Simulation summary

Calculations on a defect pair of a Ga-for-In substitution and a Zn-for-In substitution in c-indium oxide (charge 0, spin 1/2, on the In site with 6 O at a mean 2.18 Å and the In site with 6 O at a mean 2.19 Å, about C1 symmetry, nucleus: In with 6 O at 2.13 to 2.21 Å, 2.21 Å from the atom with the most spin) with HSE (remark: a lower, rearranged state exists) yield a ¹¹⁵In nuclear quadrupole coupling constant of -141 MHz, a nuclear quadrupole coupling asymmetry η of 0.22, an atomic spin population (Voronoi partitioning) of -0.008 electrons, a N$_{s}$↑ − N$_{s}$↓ in the atom's PAW sphere of -0.004 electrons, a local p-channel spin population (PAW-sphere projection) of -0.006 electrons and an integrated d spin density inside the atomic PAW sphere of -0.001 electrons.